Calculated properties

Formula, Case, Method, Remark, Minimum intra-cluster Pd-Pd bond length [Å], Shortest distance to a surface N atom [Å], Total Bader charge of the cluster [e], net Hirshfeld spin moment of the cluster [Bohr magnetons], "Metal–support adhesion energy of the whole cluster, with the free cluster held in its adsorbed shape (positive if bound) [eV]"
a 3-atom Pd cluster on β-Si3N4(10-10) with 4.5 NH2 and 4.5 NH per nm², lowest heaped or upright form, r²SCAN+rVV10, may include a change of the surface itself, 2.44, 2.17, -0.26, 0.0, 3.04